Calculated properties

Q: What does r2SCAN+rVV10 give for the reaction Si-C + H2S → Si-SH + H-C of one molecule with one Si-C bond in H-free amorphous silicon oxycarbide with 9 at.% C (Si42C10O64 model) (at one 1.94 Å bond picked for a low transition state, with the attacked Si bonded to 3 O and 1 C, and the leaving C to 4 Si at angles of 106°, 110° and 114° to the bond, in the product) (remark: the glass is a bond-switching model)?
A: The q_Bader(attacked Si) is 3.10 e, the atoms-in-molecules (AIM) net charge of the leaving carbon is -2.17 e, the Bader charge of the molecule-derived S is -0.68 e and the net Bader charge on the transferring H is 0.06 e.

Q: What does r2SCAN+rVV10 give for the reaction Si-N + CH3OH → Si-OCH3 + H-N of one molecule with one Si-N bond in amorphous Si2N2O (at one 1.72 Å bond picked for a low transition state, with the attacked Si bonded to 1 O and 3 N, and the leaving N to 3 Si at angles of 87° and 122° to the bond, at the transition state) (remark: a learned potential made the glass; the attacked bond doesn't fully break)?
A: The q_Bader(attacked Si) is 3.15 e, the atoms-in-molecules (AIM) net charge of the leaving nitrogen is -2.17 e, the Bader charge of the molecule-derived O is -1.31 e and the net Bader charge on the transferring H is 0.54 e.

Q: What does r2SCAN+rVV10 give for the reaction Si-Si + H2S → Si-SH + H-Si of one molecule with one Si-Si bond in a-SiC:H with 42 at.% H (modeled as Si40C44H60) (at one 2.39 Å bond picked for a low product, with the attacked Si bonded to 2 C and 2 Si, and the leaving Si to 1 H, 2 C and 1 Si at angles of 98°, 116° and 116° to the bond, at the transition state) (remark: the glass is a bond-switching model; other bonds change too)?
A: The q_Bader(attacked Si) is 1.85 e, the atoms-in-molecules (AIM) net charge of the leaving silicon is 2.31 e, the Bader charge of the molecule-derived S is -0.37 e and the net Bader charge on the transferring H is -0.47 e.

Task: estimate the r2SCAN+rVV10 result for the reaction Si-H + H2 → Si-H + H2 of one molecule with one Si-H bond in silicon-rich amorphous SiN:H network in which H makes up 13% of the atoms (Si52N56H16 cell) (at one 1.48 Å bond picked for a low product, with the attacked Si bonded to 2 H and 2 N, and the leaving H to 1 Si, with the molecule beside it, before it reacts) (remark: the glass is a bond-switching model).
Answer: q_Bader(attacked Si) 2.90 e, atoms-in-molecules (AIM) net charge of the leaving hydrogen -0.68 e, net Bader charge on the reacting molecule's attacking H -0.01 e and net Bader charge on the transferring H 0.00 e

Q: What does r2SCAN+rVV10 give for the reaction Si-Si + H2S → Si-SH + H-Si of one molecule with one Si-Si bond in a-Si:H (10% H, H12Si108 cell) (at one 2.35 Å bond picked for a low transition state, with the attacked Si bonded to 4 Si, and the leaving Si to 4 Si at angles of 99°, 104° and 119° to the bond, in the product) (remark: a learned potential made the glass; other bonds change too)?
A: The q_Bader(attacked Si) is 0.72 e, the atoms-in-molecules (AIM) net charge of the leaving silicon is 0.23 e, the Bader charge of the molecule-derived S is -0.66 e and the net Bader charge on the transferring H is -0.73 e.